First-principles data

1. trigonal W3P2Se6F6 in P321: r²SCAN+rVV10 with independent particles and HSE06's gap, at long wavelengths long-wavelength birefringence in the independent-particle approximation 0.568, independent-particle refractive index in the long-wavelength limit 2.61
2. monoclinic SbPSe3 in Cc: r²SCAN+rVV10 with independent particles and HSE06's gap, at long wavelengths long-wavelength birefringence in the independent-particle approximation 0.375, independent-particle refractive index in the long-wavelength limit 3.44
3. rock-salt SrS: r²SCAN with independent particles and HSE06's gap, at long wavelengths long-wavelength birefringence in the independent-particle approximation 0.000, independent-particle refractive index in the long-wavelength limit 2.06; vs measured: refractive index 2.107 (at 589 nm, 298 K)
4. rhombohedral K3Ag3As2 in R-3m: r²SCAN+rVV10 with independent particles and r²SCAN+rVV10's gap, at long wavelengths long-wavelength birefringence in the independent-particle approximation 0.126, independent-particle refractive index in the long-wavelength limit 2.94
5. hexagonal KCuTe in P6_3/mmc: r²SCAN+rVV10 with independent particles and HSE06's gap, at long wavelengths long-wavelength birefringence in the independent-particle approximation 0.542, independent-particle refractive index in the long-wavelength limit 2.48
6. monoclinic Sr2P2Se6 in P2_1/c: r²SCAN with independent particles and HSE06's gap, at long wavelengths long-wavelength birefringence in the independent-particle approximation 0.084, independent-particle refractive index in the long-wavelength limit 2.40
7. Ge2Cl3F in Cm: r²SCAN+rVV10 with independent particles and HSE06's gap, at long wavelengths long-wavelength birefringence in the independent-particle approximation 0.705, independent-particle refractive index in the long-wavelength limit 2.08
8. MgGeAs2 in I-42d: r²SCAN with independent particles and r²SCAN's gap, at long wavelengths long-wavelength birefringence in the independent-particle approximation 0.080, independent-particle refractive index in the long-wavelength limit 3.25
9. rhombohedral AuSiSb in R3m: r²SCAN with independent particles and r²SCAN's gap, at long wavelengths long-wavelength birefringence in the independent-particle approximation 0.444, independent-particle refractive index in the long-wavelength limit 3.37
10. rhombohedral LiMoAsO6 in R3: r²SCAN with independent particles and HSE06's gap, at long wavelengths long-wavelength birefringence in the independent-particle approximation 0.008, independent-particle refractive index in the long-wavelength limit 2.42
11. orthorhombic Ba2TiSnO6 in Amm2: r²SCAN with independent particles and G0W0's gap, at long wavelengths long-wavelength birefringence in the independent-particle approximation 0.039, independent-particle refractive index in the long-wavelength limit 2.05
12. trigonal CdAs2O6 in P-31m: r²SCAN with independent particles and HSE06's gap, at long wavelengths long-wavelength birefringence in the independent-particle approximation 0.050, independent-particle refractive index in the long-wavelength limit 1.90
13. Rb2Hg3Sn2F12 in R-3: r²SCAN+rVV10 with independent particles and HSE06's gap, at long wavelengths long-wavelength birefringence in the independent-particle approximation 0.412, independent-particle refractive index in the long-wavelength limit 1.80
14. monoclinic KSbBr4 in C2/c: r²SCAN+rVV10 with independent particles and HSE06's gap, at long wavelengths long-wavelength birefringence in the independent-particle approximation 0.089, independent-particle refractive index in the long-wavelength limit 2.09
15. orthorhombic TeI3Br in Immm: r²SCAN with independent particles and optB86b-vdW's gap, at long wavelengths long-wavelength birefringence in the independent-particle approximation 1.343, independent-particle refractive index in the long-wavelength limit 4.24
16. monoclinic Hg3Ta2O2F8 in P2_1/c: r²SCAN+rVV10 with independent particles and HSE06's gap, at long wavelengths long-wavelength birefringence in the independent-particle approximation 0.546, independent-particle refractive index in the long-wavelength limit 2.00
17. LaZnSbO in P4/nmm: r²SCAN+rVV10 with independent particles and HSE06's gap, at long wavelengths long-wavelength birefringence in the independent-particle approximation 0.169, independent-particle refractive index in the long-wavelength limit 3.20
18. InTe in R3m: r²SCAN+rVV10 with independent particles and HSE06's gap, at long wavelengths long-wavelength birefringence in the independent-particle approximation 0.129, independent-particle refractive index in the long-wavelength limit 2.99
19. orthorhombic CaTiO3: r²SCAN with independent particles and HSE06's gap, at long wavelengths long-wavelength birefringence in the independent-particle approximation 0.004, independent-particle refractive index in the long-wavelength limit 2.23; vs measured: size of the birefringence 0.017 (perovskite, at 589 nm), refractive index 2.38 (perovskite, at 589 nm, single value)
20. tetragonal Cs2SnCl4 in I4/mmm: r²SCAN+rVV10 with independent particles and HSE06's gap, at long wavelengths long-wavelength birefringence in the independent-particle approximation 0.199, independent-particle refractive index in the long-wavelength limit 1.95
21. KCdP in P4/nmm: r²SCAN+rVV10 with independent particles and HSE06's gap, at long wavelengths long-wavelength birefringence in the independent-particle approximation 0.166, independent-particle refractive index in the long-wavelength limit 2.80
22. orthorhombic CsZnPO4 in Pnma: r²SCAN+rVV10 with independent particles and HSE06's gap, at long wavelengths long-wavelength birefringence in the independent-particle approximation 0.013, independent-particle refractive index in the long-wavelength limit 1.62
23. monoclinic Ba2MgMoN4 in P2_1: r²SCAN with independent particles and HSE06's gap, at long wavelengths long-wavelength birefringence in the independent-particle approximation 0.042, independent-particle refractive index in the long-wavelength limit 2.33
24. rhombohedral CsNa2Cu3As2 in R-3m: r²SCAN+rVV10 with independent particles and HSE06's gap, at long wavelengths long-wavelength birefringence in the independent-particle approximation 0.415, independent-particle refractive index in the long-wavelength limit 3.06
25. triclinic Hg3Nb2O2F8 in P1: r²SCAN+rVV10 with independent particles and HSE06's gap, at long wavelengths long-wavelength birefringence in the independent-particle approximation 0.725, independent-particle refractive index in the long-wavelength limit 2.10
26. cubic BaSn2S5 in Fd-3m: r²SCAN+rVV10 with independent particles and HSE06's gap, at long wavelengths long-wavelength birefringence in the independent-particle approximation 0.000
27. Sr3Al2N4 in Pnna: r²SCAN with independent particles and HSE06's gap, at long wavelengths long-wavelength birefringence in the independent-particle approximation 0.014, independent-particle refractive index in the long-wavelength limit 2.19
28. orthorhombic ScInOCl2 in Cmcm: r²SCAN+rVV10 with independent particles and HSE06's gap, at long wavelengths long-wavelength birefringence in the independent-particle approximation 0.073, independent-particle refractive index in the long-wavelength limit 2.10
29. orthorhombic Li2SiTe3 in Cmc2_1: r²SCAN+rVV10 with independent particles and r²SCAN+rVV10's gap, at long wavelengths long-wavelength birefringence in the independent-particle approximation 0.164, independent-particle refractive index in the long-wavelength limit 2.60
30. SbOCl in P21/c: r²SCAN with independent particles and HSE06's gap, at long wavelengths long-wavelength birefringence in the independent-particle approximation 0.068, independent-particle refractive index in the long-wavelength limit 2.02
31. monoclinic Rb4Hg3Sn3F18 in C2/m: r²SCAN+rVV10 with independent particles and HSE06's gap, at long wavelengths long-wavelength birefringence in the independent-particle approximation 0.275, independent-particle refractive index in the long-wavelength limit 1.70
32. corundum-type In2O3 in R-3c: r²SCAN with independent particles and G0W0's gap, at long wavelengths long-wavelength birefringence in the independent-particle approximation 0.044, independent-particle refractive index in the long-wavelength limit 1.99; vs measured: In2O3 (Ia-3): refractive index 2.05 (298 K, at photon energy near the band gap)